Calculated properties

| Compound | Space group | Functional | Electronic DOS at the Fermi energy [per eV per atom] |
|---|---|---|---|
| Y4AlN3 | P63/mmc | r²SCAN | 0.25 |
| Mn2FeGe | F-43m | r²SCAN | 0.59 |
| Y3Ni2PdAl3 | P-62m | r²SCAN | 0.76 |
| Sr2Pd6Bi | C2/m | r²SCAN | 0.51 |